1. gas-phase reaction [Mg(OMe)2]2 → 2 Mg(OMe)2: a collision-limit estimate on ωB97M-V//PBE0-D3(BJ) (remark: not checked against measurements) log10(k∞,max/s⁻¹) at 200 °C -14.0, log10(k∞,max/s⁻¹) at 300 °C -8.8, log10(k∞,max/s⁻¹) at 400 °C -5.1
2. asymmetric 50.1° grain boundary (2 -3 0)/(-2 8 -7) (Σ39) in fcc Al: r²SCAN (remark: not checked against measurements; a lower structure may exist; sensitive to the k-points) grain boundary energy 0.68 J m-2
3. La2Si2O7 (amorphous), reaction Si-O + H2O → Si-OH + H-O of one molecule with one Si-O bond, at one 1.64 Å bond picked as typical, with the attacked Si bonded to 4 O, and the leaving O to 1 Si and 2 La at angles of 95° and 118° to the bond, with the molecule beside it, before it reacts: r2SCAN+rVV10 (remark: a learned potential made the glass; other bonds change too) net charge on the attacked Si by Bader partitioning 3.22 e, Bader charge on the leaving O atom -1.50 e, Bader effective charge of the O atom originating from the molecule -1.32 e, AIM charge on the hydrogen atom being transferred 0.66 e
4. InAs: r²SCAN (remark: the host's gap nearly or wholly closes in this functional) isotropic on-site force constant of As 9.4 eV/Å²